HfTi2O6 (C2) was studied in r2SCAN+D3(BJ)-ATM, where its calculated band gap equals 3.0 eV.